Calculated properties

At the PBEsol level, BIn3P4 (P-43m, #215) (under 0.5 GPa pressure) shows a unit cell dimension a of 5.522 angstrom, a mass density of 4.725 g/cm^3, a mean nearest-neighbour distance of 2.225 angstrom, a minimum first-shell distance around P of 2.042 angstrom, a first-shell P bond distance (max.) of 2.042 angstrom and a volume strain εV of -0.591 %.
According to r²SCAN, C4TaTiV2 (P2/c, #13) ((100) in-plane biaxial strain of -0.75%) has a cell volume per atom of 9.7 A^3/atom.